GGA-PBEsol run on GaInBaO4 (Imma, #74) finished: E_f = -2.0 eV per atom
TPSSh run on TiSn2Ge3Se12 (P1, #1), in the Sn2SiGe3Se12 lattice finished: calculated band gap Eg = 1.6 eV
HSE run on Ag2Sn2SiGeSe8 (C2), -3% biaxial strain in the (010) plane, other dimensions held finished: DOS near EF (about ±0.4 eV) = 0.344 states/eV per atom
GGA-PBEsol run on Pt7Al (Fm-3m), +2% uniaxial strain along [111] (remark: doubtful: the average over energy may be far from the value at the Fermi level itself, and can even change the other way) finished: DOS near EF (about ±0.2 eV) = 1.071 states/eV per atom
LDA run on SnGa4Ca5 (P4/mmm, #123) finished: E_f = -0.5 eV per atom
GGA-PBEsol run on C15 Ni2Pu (remark: doubtful) finished: lattice constant a = 6.986 Å, D_calc = 14.08 g cm⁻³, mean NN distance = 2.612 Å; vs measured: a = 7.115 Å (Cu2Mg type, Ni-rich, X-ray diffraction), density = 13.1 g/cm³ (Cu2Mg type, X-ray)
r²SCAN run on Ga2P2SnO8 (P-3) finished: calculated band gap Eg = 3.8 eV
GGA-PBEsol run on Mn3NiS6 (R-3) finished: E_f = -0.6 eV per atom
MACE-MPA-0 (machine-learned potential) run on CdNiLa (P-62m, #189) (remark: without LO-TO splitting) finished: top zone-centre optical mode = 146 cm^-1
r²SCAN run on Fe5Si (P4/mmm, #123) finished: E_f = -0.1 eV per atom
GGA-PBEsol run on NiPd3Au3Al (C222) finished: E_f = -0.3 eV per atom
mTASK run on MoWS3Se, two-dimensional (2D) nanosheet, +2% in-plane uniaxial strain perpendicular to the shortest lattice vector, other dimensions fixed (remark: doubtful) finished: CBM depth below vacuum = 4.1 eV
r²SCAN+D3(BJ) run on C16H12Te2 (P2_1/c, #14) finished: direction-averaged hole mass mh (harmonic mean) = 2.803 m_0
HSE run on AuLaO2 (Pnnm, #58), (010) in-plane biaxial strain of +1% finished: conduction-band effective mass = 0.39 m_0
vdW-DF2 run on Cu3SrGe4O12 (Im-3, #204) finished: magnetic moment per atom = 0.1 Bohr magnetons per atom
GGA-PBEsol run on Pt2Rh3Fe2 (C2/m, #12) (remark: not the ground state) finished: magnetic moment per atom = 1.0 Bohr magnetons per atom
PBEsol+DMFT run on Ta2Ti3N4 (C2/m, #12), under 4 GPa pressure finished: calculated band gap Eg = 0.0 eV
PET-OMat-S (machine-learned potential) run on Ga6InP4Sb3 (Cm, #8) finished: softest optical mode frequency at q = 0 (negative if unstable) = 39.70 cm^-1
r²SCAN+rVV10 run on NiFe7 (Fm-3m, #225) (remark: not the ground state) finished: V/N = 12 Å³ per atom
optB88-vdW run on ZrTaHf2S8 (P3m1, #156) finished: DOS near EF (about ±0.4 eV) = 0.252 states/eV per atom
HSE run on B2Al2P3Sb (Cm, #8) finished: D_calc = 3.454 g cm⁻³, mean NN distance = 2.119 Å, lattice constant a = 12.07 Å, b-axis length = 3.633 Å, unit cell dimension c = 6.439 Å, lattice angle β of the conventional cell = 98.85 °
vdW-DF-C09 run on Al3Cu2Pt (P-3m1, #164) (remark: doubtful: it includes the strain energy of another functional's geometry) finished: E_f = -0.5 eV per atom
MACE-MPA-0 (machine-learned potential) run on GaNi4Ca4 (C2/m, #12) finished: softest optical mode frequency at q = 0 (negative if unstable) = 84.50 cm^-1
PET-MAD-S 1.6 (machine-learned potential) run on Nb2Hf3C4 (C2/m, #12) finished: E_f = -0.9 eV per atom
r²SCAN run on GaNi3 (Fm-3m, #225) (remark: doubtful: the cell is unstable against strain in DFT) finished: elastic stiffness constant C11 = 178.9 GPa, elastic stiffness constant C12 = 216.3 GPa, elastic stiffness constant C44 = 143.1 GPa
MACE-MPA-0 (machine-learned potential) run on SmNaCs2Cl6 (Fm-3m, #225), under 8 GPa pressure finished: V/N = 26 Å³ per atom
LDA run on MnO (manganese monoxide) (P6_3mc, #186) finished: calculated band gap Eg = 0.0 eV; vs measured: MnO (Fm-3m): band gap = 3.6 eV (298 K)
PET-OMat-S (machine-learned potential) run on FeMnGe2 (P4/mmm, #123), P4/mmm-type order, 67% pairs of dissimilar atoms finished: V/N = 12 Å³ per atom
LDA+U run on ScSrBa2O6 (Fm-3m, #225) finished: DOS near EF (about ±0.2 eV) = 1.606 states/eV per atom
r²SCAN run on Hf2SnGeO8 (I-4m2), +1.5% shear strain between [110] and [001] finished: strain energy = 0.615 meV per atom, σ_shear = 1.025 GPa
MS-PBEl run on VSe2 (vanadium(IV) selenide) (P-3m1, #164), ↑↓↑↓ spin stacking of (0001) planes (remark: doubtful) finished: magnetic moment per atom = 0.0 Bohr magnetons per atom
GW (G₀W₀@r²SCAN) run on C5H3I2N (Fmm2) finished: calculated band gap Eg = 5.1 eV